At the HSE06 hybrid DFT level, neutral antisite Ti on the Ir sublattice in Zr3Ti2Ir3 (P63/mcm) (32-atom supercell, referenced to the pure elements) (remark: doubtful: it includes the strain energy of another functional's geometry) shows an E_form of 3.4 eV.
At the r2SCAN+D3(BJ) level, ordered InSe0.25S0.75 (P1) shows an orientationally averaged effective hole mass (harmonic average) of 0.383 m_0 and a mixing energy relative to InSe and InS in the C2/m structure of 3.915 meV/atom.
According to HSE06 hybrid DFT, Rh4InSe8 (F-43m) has an electronic density of states near the Fermi level (within about 0.4 eV) of 0.477 states/eV per atom.
At the rMS-RPBEl level, AgAlSTe (Cc) shows a m_e* of 0.17 m_0.
At the DFT (PBEsol) level, Mg7InSn2 (100) (I4/mmm) (thickness t = 4.8 Å) shows a WF of 3.7 eV.
At the DFT-LDA level, D023 zirconium trialuminide (100) (thickness t = 8.0 Å) (remark: doubtful: it includes the strain energy of another functional's geometry) shows a specific surface energy of 2.0 J/m².
According to MS-PBEl, neutral antisite Ga on the Ir sublattice in Ti3Ir2CuGaAl2 (Amm2) (27-atom simulation cell) has an electronic density of states near the Fermi level (within about 0.4 eV) of 0.540 states/eV per atom.
According to EV93, Cd on the Pt site in L11 PtCu (R-3m) (6.25% Cd-doped) has an electronic density of states near the Fermi level (within about 0.4 eV) of 0.497 states/eV per atom.
At the HSE06+D3(BJ) level, HfZrS2Se2 (C2/m) shows a m_e* of 0.59 m_0.
According to r2SCAN meta-GGA, F on the O site (site 2 of 3) in Ba2Ir3O8 (C2/m) (site fraction 1/16) has a cell length a of 11.93 angstrom, a b lattice parameter of 6.471 angstrom, a lattice constant c of 5.471 angstrom, an average bond length at the dopant site (2 nearest neighbors) of 2.124 angstrom and a per-atom volume change ΔV/V_0 of 0.724 %.
At the DFT (PBEsol) level, Ba4Sr2N3H3 (C2/m) shows a static dielectric constant ε_0 of 20.
At the MACE-MPA-0 (machine-learned potential) level, RhAsS (010) (Pmn21) (thickness t = 9.4 Å) shows a specific surface energy of 1.6 J/m².